Simulation summary

compound, space group, case, theory, remark, result, measured
tetragonal In3Ti, "I4/mmm, tetragonal", -, r2SCAN+SOC, -, density of states within about 0.4 eV of the Fermi level 0.501 states/eV per atom, -
LiTlCl4, C2/m, "sheet, 2 layers", r2SCAN+D3(BJ), doubtful, hole mass (harmonic mean over directions) 1.453 m_e, -
RhSb, -, "(001)-oriented slab, thickness ~10 Å, As replacing the outermost Sb atoms", DFT-HSE06, doubtful, density of states within about 0.2 eV of the Fermi level 0.350 states/eV per atom, -
tetragonal BaPt2Zn4(100) surface, "P4_2/mnm, tetragonal", 3.9 Å slab, DFT-PBEsol, -, surface energy 1.25 J/m², -
orthorhombic GeSc2SiTi2, "Imma, orthorhombic", -, DFT-r2SCAN, -, volume 18.4 Å³ per atom, -
rhombohedral Bi2MnO6Zn, "R3, rhombohedral", "neutral O vacancy (V(O)) (3-fold site), 30-atom host supercell", DFT-r2SCAN, doubtful, calculated widest gap near the Fermi level 0.351 eV, -
orthorhombic GeWZr(100) surface, "Pnma, orthorhombic", 14.0 Å slab, DFT-PBEsol, -, calculated band gap 0.00 eV, -
orthorhombic HgS(100) surface, "Pmn2_1, orthorhombic", 9.6 Å slab, DFT-HSE06, -, share of 589 nm light that the free film absorbs 2.935 %; share of 193 nm light that the free film absorbs 14.53 %, -
monoclinic CdHg4S2Se4Zn, "Cm, monoclinic", -, N12, -, formation energy -0.30 eV per atom, -
scheelite LuO4P(001) surface, -, 11.0 Å slab, DFT-PBEsol, -, calculated smallest direct gap 5.031 eV, bulk LuO4P (I41/amd): band gap = 8.3 eV
monoclinic CdPSb, "C2, monoclinic", -, HISS, -, mean electron effective mass 0.23 electron masses, -
ScPd4As2, P42/mnm, "P substituting for As, 1 in 8", DFT-HSE06, -, density of states within about 0.4 eV of the Fermi level 0.399 states/eV per atom, -
CuHg2GaTe2S2, C2, -, SevenNet-0 (machine-learned potential), -, volume 27.4 Å³ per atom, -
rhombohedral HNaS, "R3m, rhombohedral", "Te substituting for S (Te(S)), substitution level 1/12", DFT-HSE06, doubtful: it includes the strain energy of another functional's geometry, substitution energy 1.14 eV, -
monoclinic GaIn3S2Se2, "Pm, monoclinic", "nanosheet, 1 ML", HSE06@PBE, -, calculated band gap 2.39 eV, -
TlSe-type GaInTe2, -, "Cd substituting for Ga (Cd(Ga)), substitution level 1/8", DFT-HSE06, doubtful: it includes the strain energy of another functional's geometry, substitution energy 0.33 eV, -
tetragonal GeLaZr, "I4/mmm, tetragonal", "neutral La vacancy (V(La)), 30-atom host supercell", DFT-r2SCAN, -, mean outward shift of the defect site's first shell of neighbours -0.010 Å; largest shift of a host atom 0.108 Å, -
Mn3Cu4Ge2, P-62m, "(10-10) surface, 6.0 Å film", DFT-PBEsol, -, density of states within about 0.2 eV of the Fermi level 0.538 states/eV per atom; spin polarisation near the Fermi level -15.49 %; largest spin moment on one atom 3.429 μB, -
Ag4HgGe2S7, Cc, "Pt substituting for Ag (site 4 of 4), 1 in 8", r2SCAN+D3(BJ)-ATM, -, net spin moment of the cell 1 μB; largest spin moment on one atom 0.443 μB, -
monoclinic CoFePt2, "Cm, monoclinic", "neutral Co vacancy (V(Co)), 36 atoms per supercell, pure elements as reference", DFT-r2SCAN, doubtful: this method may have relaxed the cell to another structure than the given one, formation energy 1.23 eV, -
orthorhombic AlO3Y(110) surface, "Pmc2_1, orthorhombic", 11.8 Å slab, r2SCAN+D3(BJ)-ATM, -, ionization potential 6.31 eV, -
tetragonal BiHfZr, "I4mm, tetragonal", "neutral Zr vacancy (V(Zr)), 27 atoms per supercell, pure elements as reference", DFT-HSE06, doubtful: it includes the strain energy of another functional's geometry, formation energy 1.78 eV, -
rhombohedral In3N5Sc2, "R3m, rhombohedral", -, DFT (LDA), doubtful: it includes the strain energy of another functional's geometry, formation energy -0.91 eV per atom, -
tetragonal Fe4P2Sc(001) surface, "P4_2/mnm, tetragonal", 7.0 Å slab, DFT-HSE06, -, density of states within about 0.2 eV of the Fermi level 0.166 states/eV per atom; spin polarisation near the Fermi level -47.38 %; largest spin moment on one atom 2.987 μB, -